Computed values

We ran PET-OMat-S (machine-learned potential) on Ta$_{4}$CuIrAl$_{4}$ (Amm2) (remark: without LO-TO splitting) and found that its highest phonon wavenumber at q = 0 (without LO–TO splitting) is 340 cm-1.
When TaVMoRu (P4mm) (+0.5% biaxial strain in the (100) plane) is calculated with PBEsol (remark: without LO-TO splitting), the highest phonon wavenumber at q = 0 (without LO–TO splitting) is 302 cm-1.
We ran r2SCAN on Ti$_{4}$ZnInO$_{2}$ (P$\bar{6}$m2) (-1.2% isotropic strain within the (10$\bar{1}$0) plane) and found that its volume is 13.4 Å^3/atom.
When RbTlSe (R3m) is calculated with vdW-DF-C09, the harmonic mean of the directional hole effective masses is 0.867 m₀.
We ran PBEsol on MgAg$_{4}$Sn (F$\bar{4}$3m) and found that its average DOS within approximately ±0.2 eV of the Fermi level is 0.166 states/eV per atom.
We ran LDA on CdGa$_{2}$Se$_{2}$ (R$\bar{3}$m) and found that its m$_{e}$* is 0.12 m₀.
We ran PBEsol on AgInSSe (Cc) and found that its volume is 25.5 Å^3/atom.
We ran r2SCAN on CuSbF$_{6}$ (R$\bar{3}$) and found that its average DOS within approximately ±0.2 eV of the Fermi level is 0.391 states/eV per atom and its largest on-site spin moment is 0.077 μ_B.
We ran r2SCAN+SOC on Ba2ScRuO6 (Fm-3m, No. 225) (remark: not the ground state) and found that its total magnetic moment per atom is 0.30 Bohr magnetons per atom.
When BaTeSe$_{2}$ (P4mm) (-2% isotropic strain within the (001) plane) is calculated with PET-OMAD-S (machine-learned potential), the strain energy per atom is 9.685 meV atom⁻¹ and the direction-averaged in-plane stress σ$_{ip}$ (positive for tension) is -2.742 GPa.
When TiPdGe (Pnma) is calculated with PBEsol (remark: without LO-TO splitting), the highest phonon wavenumber at q = 0 (without LO–TO splitting) is 287 cm-1.
When Al$_{3}$PAs$_{2}$ (I$\bar{4}$m2) (+1.6% isotropic strain within the (110) plane) is calculated with r2SCAN, the lowest ω$_{opt}$(Γ) (< 0 if imaginary) is 102.8 cm-1, the mean κ$_{lat}$ (T = 300 K) is 53.78 W/(m·K), the κ$_{ph}$(300 K) perpendicular to the c axis is 59.94 W/(m·K) and the mean phonon thermal conductivity κ$_{ph}$ at 300 K, excluding phonon-isotope scattering is 53.78 W/(m·K).